{"compound": "gaseous RuH(CO)", "system": "name: carbonylhydridoruthenium", "method": "ωB97X-D3(BJ)", "vibrational zero-point energy [eV]": 0.395}
{"compound": "gaseous HfCl2(NMe2)⁻", "system": "singlet, anion of: dichloro(dimethylamido)hafnium", "method": "ωB97X-D3(BJ)", "vibrational zero-point energy [eV]": 2.256}